| compound | case | functional | remark | result |
|---|---|---|---|---|
| amorphous Ga-Zn-O with Ga:Zn = 2:1 | O atom (bonded to 3 Ga; 2.59 Å from the defect) at an O vacancy holding one H (charge +1; as H on metal; the missing O was bonded to 2 Ga and 1 Zn; nearest metals Zn at 1.9 Å, Ga at 2.0 Å, Ga at 2.5 Å, Ga at 3.1 Å and Ga at 3.2 Å) | LAK on r2SCAN geometries | such values missed their lab check; a learned potential made the glass | C_Q (e²qQ/h) of ¹⁷O 5.25 MHz |
| amorphous In-Ga-Zn oxide (In:Ga:Zn = 5:1:3) | O atom (bonded to 3 In; 3.25 Å from the defect) at interstitial H (charge +1; as a hydroxyl; nearest metals In at 2.5 Å, Ga at 2.5 Å, Zn at 2.9 Å, In at 2.9 Å and In at 3.1 Å) | HSE06 on r2SCAN geometries | such values missed their lab check; a learned potential made the glass; includes a lasting rearrangement of the glass | C_Q (e²qQ/h) of ¹⁷O 4.70 MHz |
| amorphous In2O3 | O atom (bonded to 3 In; 3.61 Å from the defect) at interstitial H (charge -1; as H on metal; nearest metals In at 1.7 Å, In at 3.1 Å, In at 3.1 Å, In at 3.2 Å and In at 3.5 Å) | HSE06 on r2SCAN geometries | such values missed their lab check; a learned potential made the glass; usually not the lowest form at this charge; includes a lasting rearrangement of the glass | C_Q (e²qQ/h) of ¹⁷O 5.70 MHz |
| Ga₂O₃ in the amorphous phase | O atom (bonded to 3 Ga; 3.27 Å from the defect) at interstitial H (charge -1; as H on metal; nearest metals Ga at 1.6 Å, Ga at 2.0 Å, Ga at 3.1 Å, Ga at 3.6 Å and Ga at 3.6 Å) | HSE06 on r2SCAN geometries | such values missed their lab check; a learned potential made the glass; usually not the lowest form at this charge | C_Q (e²qQ/h) of ¹⁷O 6.18 MHz |
| a-In–Ga–Zn–O with cation ratio In:Ga:Zn = 3:1:1 | O atom (bonded to 1 In and 2 Ga; 3.02 Å from the defect) at an O vacancy (charge 0; the missing O was bonded to 3 In and 1 Zn; nearest metals In at 1.8 Å, In at 2.1 Å, Zn at 2.4 Å, In at 2.4 Å and Ga at 2.9 Å) | r2SCAN | such values missed their lab check; a learned potential made the glass | C_Q (e²qQ/h) of ¹⁷O 4.79 MHz; asymmetry parameter of the nuclear quadrupole interaction 0.44 |
| amorphous Ga-Zn-O with Ga:Zn = 1:5 | O atom (bonded to 3 Zn; to 1 Ga and 3 Zn without the defect; 1.99 Å from the defect) at an O vacancy (charge +2; the missing O was bonded to 1 Ga and 2 Zn; nearest metals Zn at 1.8 Å, Zn at 1.8 Å, Ga at 2.9 Å, Zn at 3.1 Å and Zn at 3.5 Å) | LAK on r2SCAN geometries | such values missed their lab check; a learned potential made the glass | C_Q (e²qQ/h) of ¹⁷O 3.48 MHz |
| amorphous In-Ga-O with In:Ga = 1:2 | O atom (bonded to 1 In and 2 Ga; 2.97 Å from the defect) at an O vacancy holding two H (charge 0; as two H on metals; the missing O was bonded to 2 In and 1 Ga; nearest metals Ga at 1.9 Å, Ga at 2.7 Å, In at 2.9 Å, Ga at 3.2 Å and In at 3.3 Å) | r2SCAN | such values missed their lab check; a learned potential made the glass | C_Q (e²qQ/h) of ¹⁷O 4.12 MHz; asymmetry parameter of the nuclear quadrupole interaction 0.43 |
| amorphous Ga-Zn-O with Ga:Zn = 5:1 | O atom (bonded to 2 Ga and 1 Zn; 3.76 Å from the defect) at an O vacancy holding one H (charge +1; as H on metal; the missing O was bonded to 3 Ga; nearest metals Ga at 1.8 Å, Ga at 2.1 Å, Ga at 2.9 Å, Ga at 3.1 Å and Ga at 3.7 Å) | LAK on r2SCAN geometries | such values missed their lab check; a learned potential made the glass; includes a lasting rearrangement of the glass | C_Q (e²qQ/h) of ¹⁷O 5.73 MHz |
| amorphous In-Ga-O with In:Ga = 2:1 | O atom (bonded to 4 In; 2.91 Å from the defect) at an O vacancy holding one H (charge -1; as H on metal; the missing O was bonded to 4 In; nearest metals In at 2.1 Å, In at 2.2 Å, In at 2.3 Å, In at 2.4 Å and Ga at 2.7 Å) | r2SCAN | such values missed their lab check; a learned potential made the glass; it may ionize in a larger cell; metals trap two of the electrons, and in HSE06 such forms are almost never as stable as charge +1 | C_Q (e²qQ/h) of ¹⁷O 3.48 MHz; asymmetry parameter of the nuclear quadrupole interaction 0.88 |
| a-In–Ga–Zn–O with cation ratio In:Ga:Zn = 1:3:6 | O atom (bonded to 1 In and 2 Ga; 3.75 Å from the defect) at interstitial H (charge +1; as a hydroxyl; nearest metals Zn at 2.4 Å, Zn at 2.4 Å, Zn at 2.6 Å, Ga at 2.8 Å and Zn at 2.8 Å) | LAK on r2SCAN geometries | such values missed their lab check; a learned potential made the glass; includes a lasting rearrangement of the glass | C_Q (e²qQ/h) of ¹⁷O 4.70 MHz |
| amorphous In-Ga-Zn oxide (In:Ga:Zn = 1:4:1) | O atom (bonded to 1 In, 1 Ga and 2 Zn; 2.99 Å from the defect) at interstitial H (charge -1; as H on metal; nearest metals Ga at 1.6 Å, Zn at 2.7 Å, Ga at 3.1 Å, Ga at 3.2 Å and Zn at 3.3 Å) | HSE06 on r2SCAN geometries | such values missed their lab check; a learned potential made the glass; usually not the lowest form at this charge; the sign means little, as η is near 1 | C_Q (e²qQ/h) of ¹⁷O 1.85 MHz |
| a-In–Ga–Zn–O with cation ratio In:Ga:Zn = 1:1:2 | O atom (bonded to 2 In and 2 Zn; 3.52 Å from the defect) at two interstitial H from a split H2 (charge 0; as one H on metal and a hydroxyl; the metals nearest to either H are Zn at 1.6 Å, Zn at 2.5 Å, In at 2.6 Å, In at 2.6 Å and In at 2.8 Å) | HSE06 on r2SCAN geometries | such values missed their lab check; a learned potential made the glass | C_Q (e²qQ/h) of ¹⁷O 2.27 MHz |
| a-In–Ga–Zn–O with cation ratio In:Ga:Zn = 3:2:1 | O atom (bonded to 2 In and 1 Ga; 3.57 Å from the defect) at interstitial H (charge +1; as a hydroxyl; nearest metals Ga at 2.4 Å, Zn at 2.7 Å, In at 2.7 Å, Ga at 2.8 Å and In at 3.2 Å) | r2SCAN | such values missed their lab check; a learned potential made the glass | C_Q (e²qQ/h) of ¹⁷O 5.42 MHz; asymmetry parameter of the nuclear quadrupole interaction 0.22 |
| amorphous In-Ga-O with In:Ga = 1:5 | O atom (bonded to 3 Ga; 2.82 Å from the defect) at an O vacancy (charge +2; the missing O was bonded to 1 In and 2 Ga; nearest metals In at 1.9 Å, Ga at 2.0 Å, Ga at 2.6 Å, Ga at 2.7 Å and In at 3.3 Å) | LAK on r2SCAN geometries | such values missed their lab check; a learned potential made the glass; includes a lasting rearrangement of the glass | C_Q (e²qQ/h) of ¹⁷O 5.09 MHz |
| amorphous Ga-Zn-O with Ga:Zn = 1:1 | O atom (bonded to 2 Ga and 1 Zn at 1.82 to 1.97 Å), quenched, defect-free, sample ID 8 | HSE06 on r2SCAN geometries | such values missed their lab check; a learned potential made the glass | C_Q (e²qQ/h) of ¹⁷O 5.89 MHz |
| amorphous In-Zn-O with In:Zn = 1:3 | O atom (bonded to 1 In and 3 Zn at 1.96 to 2.30 Å), quenched, defect-free, sample ID 5 | HSE06 on r2SCAN geometries | such values missed their lab check; a learned potential made the glass | C_Q (e²qQ/h) of ¹⁷O 2.58 MHz |
| amorphous In-Ga oxide (In:Ga = 3:1) | O atom (bonded to 4 In; 3.39 Å from the defect) at an O vacancy (charge 0; the missing O was bonded to 4 In; nearest metals In at 1.5 Å, In at 2.2 Å, In at 2.2 Å, In at 2.5 Å and In at 3.7 Å) | r2SCAN | such values missed their lab check; a learned potential made the glass | C_Q (e²qQ/h) of ¹⁷O -1.84 MHz; asymmetry parameter of the nuclear quadrupole interaction 0.30 |
| amorphous In-Ga-Zn oxide (In:Ga:Zn = 2:3:1) | O atom (bonded to 2 In and 2 Ga at 1.91 to 2.26 Å), defect-free, quenched sample 4 | HSE06 on r2SCAN geometries | such values missed their lab check; a learned potential made the glass | C_Q (e²qQ/h) of ¹⁷O 2.75 MHz |
| a-In–Ga–Zn–O with cation ratio In:Ga:Zn = 5:1:6 | O atom (neighbours Zn at 2.01 Å (which has 4 O), In at 2.09 Å (4 O), In at 2.24 Å (5 O), In at 2.30 Å (6 O); 2.6 Å from the defect) at an O vacancy holding one H (charge +1; as H on metal; the missing O was bonded to 3 In and 1 Zn; nearest metals Zn at 2.0 Å, In at 2.3 Å, In at 2.4 Å, In at 2.8 Å and In at 2.8 Å) | LAK on r2SCAN geometries | such values missed their lab check; a learned potential made the glass | C_Q (e²qQ/h) of ¹⁷O 3.01 MHz; asymmetry parameter of the nuclear quadrupole interaction 0.76 |
| amorphous In-Zn-O with In:Zn = 2:1 | O atom (bonded to 2 In and 2 Zn; 3.57 Å from the defect) at interstitial H (charge +1; as a hydroxyl; nearest metals Zn at 2.4 Å, In at 2.6 Å, In at 2.8 Å, In at 2.9 Å and In at 3.0 Å) | LAK on r2SCAN geometries | such values missed their lab check; a learned potential made the glass; the structure isn't a minimum in HSE06 | C_Q (e²qQ/h) of ¹⁷O 1.74 MHz |
| amorphous In-Zn oxide (In:Zn = 1:1) | O atom (bonded to 3 In and 1 Zn; 3.27 Å from the defect) at an O vacancy holding one H (charge +1; as H on metal; the missing O was bonded to 1 In and 2 Zn; nearest metals Zn at 1.8 Å, Zn at 1.9 Å, In at 2.4 Å, In at 3.4 Å and Zn at 3.5 Å) | LAK on r2SCAN geometries | such values missed their lab check; a learned potential made the glass | C_Q (e²qQ/h) of ¹⁷O 2.40 MHz |
| amorphous In-Zn-O with In:Zn = 5:1 | O atom (bonded to 3 In; 3.48 Å from the defect) at interstitial H (charge +1; as a hydroxyl; nearest metals In at 2.5 Å, In at 2.6 Å, In at 2.7 Å, In at 2.8 Å and Zn at 2.9 Å) | LAK on r2SCAN geometries | such values missed their lab check; a learned potential made the glass | C_Q (e²qQ/h) of ¹⁷O 4.79 MHz |
| amorphous In-Zn-O with In:Zn = 1:2 | O atom (bonded to 1 In and 3 Zn at 1.96 to 2.11 Å), quenched, defect-free, sample ID 4 | HSE06 on r2SCAN geometries | such values missed their lab check; a learned potential made the glass | C_Q (e²qQ/h) of ¹⁷O 2.23 MHz |
| a-In–Ga–Zn–O with cation ratio In:Ga:Zn = 1:1:4 | O atom (bonded to 2 In and 2 Zn at 2.00 to 2.34 Å), quenched, defect-free, sample ID 5 | r2SCAN | such values missed their lab check; a learned potential made the glass | C_Q (e²qQ/h) of ¹⁷O -1.09 MHz; asymmetry parameter of the nuclear quadrupole interaction 0.60 |
| amorphous Ga-Zn-O with Ga:Zn = 1:2 | O atom (bonded to 2 Ga and 1 Zn at 1.83 to 1.96 Å), quenched, defect-free, sample ID 4 | HSE06 on r2SCAN geometries | such values missed their lab check; a learned potential made the glass | C_Q (e²qQ/h) of ¹⁷O 5.78 MHz |
| amorphous In-Ga-Zn oxide (In:Ga:Zn = 2:1:3) | O atom (bonded to 1 In, 1 Ga and 2 Zn at 1.81 to 2.31 Å), defect-free, quenched sample 7 | HSE06 on r2SCAN geometries | such values missed their lab check; a learned potential made the glass | C_Q (e²qQ/h) of ¹⁷O 3.41 MHz |
| a-In–Ga–Zn–O with cation ratio In:Ga:Zn = 2:1:2 | O atom (bonded to 2 In and 1 Ga; 3.22 Å from the defect) at an O vacancy (charge 0; the missing O was bonded to 1 In, 1 Ga and 1 Zn; nearest metals Ga at 1.6 Å, In at 1.6 Å, Zn at 2.0 Å, In at 3.3 Å and Zn at 3.4 Å) | r2SCAN | such values missed their lab check; a learned potential made the glass | C_Q (e²qQ/h) of ¹⁷O 4.77 MHz; asymmetry parameter of the nuclear quadrupole interaction 0.29 |
| a-In–Ga–Zn–O with cation ratio In:Ga:Zn = 3:1:2 | O atom (bonded to 2 Ga and 2 Zn; 3.19 Å from the defect) at an O vacancy holding two H (charge 0; as two H on metals; the missing O was bonded to 2 In, 1 Ga and 1 Zn; nearest metals In at 2.0 Å, In at 2.2 Å, Ga at 2.3 Å, Zn at 2.8 Å and Ga at 3.3 Å) | LAK on r2SCAN geometries | such values missed their lab check; a learned potential made the glass; includes a lasting rearrangement of the glass | C_Q (e²qQ/h) of ¹⁷O -3.81 MHz |
| amorphous In-Zn-O with In:Zn = 1:5 | O atom (bonded to 2 In and 2 Zn; 3.88 Å from the defect) at an O vacancy with one H 4.0 Å away (charge -1; as H on metal; the missing O was bonded to 4 Zn; the metals nearest to the vacant site are In at 1.9 Å, Zn at 2.0 Å, Zn at 2.0 Å, Zn at 2.0 Å and In at 3.2 Å) | r2SCAN | such values missed their lab check; a learned potential made the glass; it may ionize in a larger cell; metals trap two of the electrons, and in HSE06 such forms are almost never as stable as charge +1 | C_Q (e²qQ/h) of ¹⁷O -1.85 MHz; asymmetry parameter of the nuclear quadrupole interaction 0.85 |
| amorphous In-Ga-Zn oxide (In:Ga:Zn = 1:3:2) | O atom (bonded to 2 Ga and 1 Zn; 2.86 Å from the defect) at an O vacancy (charge 0; the missing O was bonded to 2 Ga and 1 Zn; nearest metals Ga at 1.5 Å, Ga at 1.6 Å, Zn at 1.9 Å, Ga at 3.5 Å and Zn at 3.5 Å) | HSE06 on r2SCAN geometries | such values missed their lab check; a learned potential made the glass | C_Q (e²qQ/h) of ¹⁷O 3.98 MHz |